1. polar dissociation of an isolated GeCl(NH2)3 molecule to GeCl(NH2)2⁺ and NH2⁻ by electron impact: PBE0-D3(BJ)//ωB97X-D3(BJ) (remark: not checked against measurements) thermochemical reaction threshold ΔE(0 K) 9.89 eV
2. gas-phase dissociative ionization e⁻ + Rh(hfac) → Rh⁺ + hfac + 2 e⁻, hfac: hexafluoroacetylacetonato: r2SCAN-D4//ωB97X-D3(BJ) (remark: not checked against measurements; a ground state's spin is unsure; an atom's spin-orbit lowering may be too small) thermochemical reaction threshold ΔE(0 K) 11.48 eV
3. the gas-phase ion-pair formation e⁻ + AlBr3(NCMe) → AlBr2(NCMe)⁺ + Br⁻ + e⁻, NCMe: acetonitrile: CCSD(T)//ωB97X-D3(BJ) (remark: not checked against measurements) thermochemical reaction threshold ΔE(0 K) 6.93 eV
4. dissociative electron attachment to gas-phase SiHBr2 yielding SiBr2⁻ + H: ωB97M-V//ωB97X-D3(BJ) (remark: not checked against measurements) thermochemical reaction threshold ΔE(0 K) 0.54 eV
5. the gas-phase dissociative electron attachment e⁻ + TiF2Cl → TiF2 + Cl⁻: B2GP-PLYP-D3(BJ)//ωB97X-D3(BJ) (remark: not checked against measurements) thermochemical reaction threshold ΔE(0 K) 1.25 eV
6. gas-phase DEA reaction NbO(NH2)3 + e⁻ → Nb(NH2)3 + O⁻: B2GP-PLYP-D3(BJ)//ωB97X-D3(BJ) (remark: not checked against measurements; a structure keeps a stray imaginary mode) thermochemical reaction threshold ΔE(0 K) 6.76 eV
7. polar dissociation of an isolated SiFCl2Br molecule to SiFCl2⁺ and Br⁻ by electron impact: r2SCAN-D4//ωB97X-D3(BJ) (remark: not checked against measurements) thermochemical reaction threshold ΔE(0 K) 8.90 eV
8. gas-phase dissociative electron attachment e⁻ + SiMe3(dmp) → SiMe2(dmp) + CH3⁻, dmp: 3-dimethylaminopropyl: ωB97M-V//ωB97X-D3(BJ) (remark: not checked against measurements) thermochemical reaction threshold ΔE(0 K) 3.93 eV
9. gas-phase dissociative ionization e⁻ + Hf(CH2tBu)Cl3 → Hf(CH2tBu)Cl2⁺ (rearranged) + Cl + 2 e⁻: B2GP-PLYP-D3(BJ)//ωB97X-D3(BJ) (remark: not checked against measurements) thermochemical reaction threshold ΔE(0 K) 11.48 eV
10. gas-phase ion-pair formation e⁻ + Ti(NHMe)(OMe)3 → Ti(NHMe)(OMe)2⁺ + OCH3⁻ + e⁻: B2GP-PLYP-D3(BJ)//ωB97X-D3(BJ) (remark: not checked against measurements) thermochemical reaction threshold ΔE(0 K) 8.81 eV
11. gas-phase DEA reaction InHBr + e⁻ → InBr + H⁻: CCSD(T)//ωB97X-D3(BJ) (remark: not checked against measurements) thermochemical reaction threshold ΔE(0 K) 0.03 eV
12. NH3⁺ + InH + 2e⁻ fragmentation channel of gas-phase InH(NH3) under electron impact: B2GP-PLYP-D3(BJ)//ωB97X-D3(BJ) (remark: not checked against measurements) thermochemical reaction threshold ΔE(0 K) 10.42 eV